Formula; Space group; System; Theory; Remark; Result
β-Si₃N₄; -; interstitial Ir atom (Irᵢ), charge +2, spin 1/2, about Ci symmetry, nucleus: N with 3 Si at 1.78 to 1.80 Å and 1 Ir at 2.26 Å, 2.26 Å from the atom with the most spin, mean of 2 alike; PBEsol on HSE06 geometries; -; "isotropic hyperfine parameter A_iso of ¹⁴N 2.37 MHz; nitrogen-14 anisotropic hyperfine parameter (A∥ − a)/2 0.45 MHz; e²Qq/h (¹⁴N) 0.90 MHz; net unpaired spin inside the atomic Voronoi polyhedron 0.004 electrons"
w-AlN; -; Ca incorporated on the Al sublattice paired with Mg incorporated on the Al sublattice (Ca_Al–Mg_Al), charge 0, spin 1, about Cs symmetry, nucleus: N with 2 Al at 1.87 Å, 1 Mg at 2.06 Å and 1 Ca at 2.25 Å, 3.77 Å from the atom with the most spin; PBEsol on HSE06 geometries; the ground state is unsure; "isotropic hyperfine parameter A_iso of ¹⁴N 6.81 MHz; nitrogen-14 anisotropic hyperfine parameter (A∥ − a)/2 12.9 MHz; e²Qq/h (¹⁴N) 4.00 MHz; net unpaired spin inside the atomic Voronoi polyhedron 0.559 electrons"
sinoite (Si₂N₂O); -; B incorporated on the Si sublattice paired with a N-on-O antisite (B_Si–N_O), charge 0, spin 1, about C1 symmetry, nucleus: N with 1 B at 1.56 Å and 2 Si at 1.72 Å, 2.47 Å from the atom with the most spin; HSE; -; "isotropic hyperfine parameter A_iso of ¹⁴N 6.27 MHz; nitrogen-14 anisotropic hyperfine parameter (A∥ − a)/2 2.43 MHz; e²Qq/h (¹⁴N) -2.16 MHz; quadrupolar asymmetry parameter ηQ 0.30; net unpaired spin inside the atomic Voronoi polyhedron 0.086 electrons; s-orbital spin population in the atom's PAW sphere 0.006 electrons"
wurtzite GaN; -; Mn incorporated on the Ga sublattice paired with a Ga monovacancy (Mn_Ga–V_Ga), charge +1, spin 2, about C1 symmetry, nucleus: N with 3 Ga at 1.93 Å, 3.89 Å from the atom with the most spin; HSE; "a state with opposed spins is lower; the ground state is unsure"; "isotropic hyperfine parameter A_iso of ¹⁴N 9.27 MHz; nitrogen-14 anisotropic hyperfine parameter (A∥ − a)/2 9.46 MHz; e²Qq/h (¹⁴N) 4.14 MHz; quadrupolar asymmetry parameter ηQ 0.05; net unpaired spin inside the atomic Voronoi polyhedron 0.836 electrons; s-orbital spin population in the atom's PAW sphere 0.024 electrons"
hexagonal BN; -; N-on-B antisite paired with a B monovacancy (N_B–V_B), at the measured lattice, charge +1, spin 1, about C2v symmetry, nucleus: N with 2 N at 1.36 to 1.39 Å, part of the defect and with the most spin, mean of 2 alike; PBEsol on HSE06 geometries; -; "isotropic hyperfine parameter A_iso of ¹⁴N 9.65 MHz; nitrogen-14 anisotropic hyperfine parameter (A∥ − a)/2 15.5 MHz; e²Qq/h (¹⁴N) 4.36 MHz; net unpaired spin inside the atomic Voronoi polyhedron 0.534 electrons"
α-Al₂O₃; R3̄c; N incorporated on the O sublattice paired with Si incorporated on the Al sublattice (N_O–Si_Al), charge -1, spin 1/2, about C1 symmetry, nucleus: N with 1 Si at 1.68 Å and 3 Al at 1.85 to 1.96 Å, part of the defect, 1.68 Å from the atom with the most spin; PBEsol on HSE06 geometries; this charge is never the stable one; "isotropic hyperfine parameter A_iso of ¹⁴N 22.1 MHz; nitrogen-14 anisotropic hyperfine parameter (A∥ − a)/2 2.25 MHz; e²Qq/h (¹⁴N) 0.95 MHz; net unpaired spin inside the atomic Voronoi polyhedron 0.042 electrons"